DFT results

[DFT (r2SCAN)] AgCuMgY [F-43m]: imaginary part of the interband dielectric function at 3 eV = 9.1, imaginary part of the interband dielectric function at 5 eV = 5.8
[DFT (r2SCAN)] Cu2Ni6V [P-62m]: imaginary part of the interband dielectric function at 3 eV = 15, imaginary part of the interband dielectric function at 5 eV = 6.6
[DFT (r2SCAN)] TaTiLaGe2 [I-4m2]: imaginary part of the interband dielectric function at 3 eV = 15, imaginary part of the interband dielectric function at 5 eV = 8.6
[DFT (r2SCAN)] SnAu [Cmcm]: imaginary part of the interband dielectric function at 3 eV = 11, imaginary part of the interband dielectric function at 5 eV = 4.5
[DFT (r2SCAN)] Ga3Au4CaBa2 [P-4m2]: imaginary part of the interband dielectric function at 3 eV = 6.4, imaginary part of the interband dielectric function at 5 eV = 5.7
[DFT (r2SCAN)] PuB2C [R-3m]: imaginary part of the interband dielectric function at 3 eV = 11, imaginary part of the interband dielectric function at 5 eV = 7.5
[DFT (r2SCAN)] Ag2Pd3Y [Cmmm]: imaginary part of the interband dielectric function at 3 eV = 14, imaginary part of the interband dielectric function at 5 eV = 7.3
[DFT (r2SCAN)] In2MgY2 [P4/mbm]: imaginary part of the interband dielectric function at 0.5 eV = 44, imaginary part of the interband dielectric function at 0.75 eV = 44, imaginary part of the interband dielectric function at 1 eV = 26, imaginary part of the interband dielectric function at 1.25 eV = 20, imaginary part of the interband dielectric function at 1.5 eV = 16, imaginary part of the interband dielectric function at 2 eV = 13
[DFT (r2SCAN)] Nb3InS6 [P6_3/mcm]: imaginary part of the interband dielectric function at 3 eV = 11, imaginary part of the interband dielectric function at 5 eV = 12
[DFT (r2SCAN)] Sn2MgY2 [Immm]: imaginary part of the interband dielectric function at 0.5 eV = 22, imaginary part of the interband dielectric function at 0.75 eV = 16, imaginary part of the interband dielectric function at 1 eV = 15, imaginary part of the interband dielectric function at 1.25 eV = 14, imaginary part of the interband dielectric function at 1.5 eV = 16, imaginary part of the interband dielectric function at 2 eV = 17
[DFT (r2SCAN)] InSc2S [R3m]: imaginary part of the interband dielectric function at 0.5 eV = 60, imaginary part of the interband dielectric function at 0.75 eV = 31, imaginary part of the interband dielectric function at 1 eV = 17, imaginary part of the interband dielectric function at 1.25 eV = 19, imaginary part of the interband dielectric function at 1.5 eV = 17, imaginary part of the interband dielectric function at 2 eV = 18
[DFT (r2SCAN)] Ca3Si2N2 [P2_1/m]: imaginary part of the interband dielectric function at 3 eV = 5.9, imaginary part of the interband dielectric function at 5 eV = 6.1
[DFT (r2SCAN)] Pu3CSb [Pm-3m]: imaginary part of the interband dielectric function at 0.5 eV = 23, imaginary part of the interband dielectric function at 0.75 eV = 21, imaginary part of the interband dielectric function at 1 eV = 17, imaginary part of the interband dielectric function at 1.25 eV = 15, imaginary part of the interband dielectric function at 1.5 eV = 16, imaginary part of the interband dielectric function at 2 eV = 16
[DFT (r2SCAN)] Ta4Cr3 [P6/mmm]: imaginary part of the interband dielectric function at 0.5 eV = 54, imaginary part of the interband dielectric function at 0.75 eV = 47, imaginary part of the interband dielectric function at 1 eV = 53, imaginary part of the interband dielectric function at 1.25 eV = 48, imaginary part of the interband dielectric function at 1.5 eV = 39, imaginary part of the interband dielectric function at 2 eV = 36
[DFT (r2SCAN)] GaFe3N [R-3m]: imaginary part of the interband dielectric function at 3 eV = 19, imaginary part of the interband dielectric function at 5 eV = 10
[DFT (r2SCAN)] Au6ScSi2 [P4/mmm]: imaginary part of the interband dielectric function at 3 eV = 14, imaginary part of the interband dielectric function at 5 eV = 5.7
[DFT (r2SCAN)] RhCo2Hf3 [Cmmm]: imaginary part of the interband dielectric function at 0.5 eV = 41, imaginary part of the interband dielectric function at 0.75 eV = 40, imaginary part of the interband dielectric function at 1 eV = 26, imaginary part of the interband dielectric function at 1.25 eV = 17, imaginary part of the interband dielectric function at 1.5 eV = 13, imaginary part of the interband dielectric function at 2 eV = 15
[DFT (r2SCAN)] Cu2Zr [I4/mmm]: imaginary part of the interband dielectric function at 0.5 eV = 44, imaginary part of the interband dielectric function at 0.75 eV = 35, imaginary part of the interband dielectric function at 1 eV = 33, imaginary part of the interband dielectric function at 1.25 eV = 27, imaginary part of the interband dielectric function at 1.5 eV = 27, imaginary part of the interband dielectric function at 2 eV = 26
[r²SCAN+rVV10] HfBaSe3 [P6_3/mmc]: imaginary part of the interband dielectric function at 0.5 eV = 2.8, imaginary part of the interband dielectric function at 0.75 eV = 2.7, imaginary part of the interband dielectric function at 1 eV = 11, imaginary part of the interband dielectric function at 1.25 eV = 5.8, imaginary part of the interband dielectric function at 1.5 eV = 2.3, imaginary part of the interband dielectric function at 2 eV = 1.8
[DFT (r2SCAN)] Nd2Li2Si3 [Cmcm]: imaginary part of the interband dielectric function at 0.5 eV = 35, imaginary part of the interband dielectric function at 0.75 eV = 28, imaginary part of the interband dielectric function at 1 eV = 19, imaginary part of the interband dielectric function at 1.25 eV = 16, imaginary part of the interband dielectric function at 1.5 eV = 16, imaginary part of the interband dielectric function at 2 eV = 23
[DFT (r2SCAN)] IrO3 [R-3c]: imaginary part of the interband dielectric function at 3 eV = 5.8, imaginary part of the interband dielectric function at 5 eV = 4.1
[DFT (r2SCAN)] Au2AgLa3 [P4/mmm]: imaginary part of the interband dielectric function at 0.5 eV = 36, imaginary part of the interband dielectric function at 0.75 eV = 28, imaginary part of the interband dielectric function at 1 eV = 23, imaginary part of the interband dielectric function at 1.25 eV = 19, imaginary part of the interband dielectric function at 1.5 eV = 15, imaginary part of the interband dielectric function at 2 eV = 17
[DFT (r2SCAN)] Sn2Ir2Ca2B [C2/m]: imaginary part of the interband dielectric function at 0.5 eV = 19, imaginary part of the interband dielectric function at 0.75 eV = 26, imaginary part of the interband dielectric function at 1 eV = 20, imaginary part of the interband dielectric function at 1.25 eV = 20, imaginary part of the interband dielectric function at 1.5 eV = 16, imaginary part of the interband dielectric function at 2 eV = 14
[DFT (r2SCAN)] Nb5S4 [I4/m]: imaginary part of the interband dielectric function at 3 eV = 15, imaginary part of the interband dielectric function at 5 eV = 7.1